## Mn2 N1 Ni1 Pt1 (P4/mmm), pressure: 10 GPa
SevenNet-0 (machine-learned potential) results
G_Hill: 66.82 GPa
isotropic Young's modulus in the Voigt–Reuss–Hill (VRH) scheme: 178.1 GPa
C11: 306.6 GPa
C12: 138.5 GPa
C13: 106.7 GPa
C33: 286.6 GPa

## BaPbTi2O6 (Amm2)
r2SCAN results
mean atomic volume: 12.8 Å3/atom

## CdZrF6 (cadmium hexafluorozirconate) (Cmme)
LDA results
remark: doubtful: it includes the strain energy of another functional's geometry
heat of formation: -3.37 eV atom⁻¹

## CH7Al3O (P-1)
rVV10 results
calculated direct band gap: 2.152 eV

## LaGa6Al (P4/mmm), +3% uniaxial strain along [110]
PET-OMat-S (machine-learned potential) results
mean atomic volume: 20.7 Å3/atom

## Al1 Cr1 F6 (Fm-3m)
HSE06 results
calculated band gap: 5.26 eV

## Cu1 Sb3 Sn2 (Cm), -1% biaxial strain parallel to (001)
PBEsol results
mean atomic volume: 30.6 Å3/atom

## Bi2 Ge3 Se3 Te3 (R3m)
rev-vdW-DF2 results
heat of formation: -0.18 eV atom⁻¹